Crystal; Case; Functional; Remark; Result
a bilayer of MoSSe (S-Mo-Se from the bottom) on MoSSe (Se-Mo-S from the bottom) in AbA BcB stacking; under a vertical pressure of 8 GPa, sites lettered from the bottom, anions in capitals; rev-vdW-DF2; "not checked against measurements; sensitive to the choice of valence shells"; vertical separation between the closest atomic planes of neighboring layers 2.499 Å
bilayer of H-WSTe (S-W-Te from the bottom) in AbA BaB stacking; stacking order: bottom → top, anions: uppercase; r²SCAN+rVV10; rough, as the gap is nearly or fully closed; "vertical separation between the closest atomic planes of neighboring layers 3.330 Å; ω_shear (rigid layers) 15.0 cm⁻¹; rigid-layer breathing mode frequency 26.1 cm⁻¹"
Janus WSSe homobilayer with atomic sequence S-W-Se-Se-W-S and stacking sequence AbA BcB from bottom to top; +4% equibiaxial strain, bottom-up stacking notation, uppercase anions; r²SCAN+rVV10; not checked against measurements; "vertical separation between the closest atomic planes of neighboring layers 3.277 Å; potential step (top vacuum minus bottom vacuum) -48.9 mV; ω_shear (rigid layers) 15.0 cm⁻¹; rigid-layer breathing mode frequency 26.1 cm⁻¹; energy splitting of the two highest occupied bands at K 57 meV; average electrostatic potential at the top-layer atoms relative to the bottom-layer atoms -48.1 mV"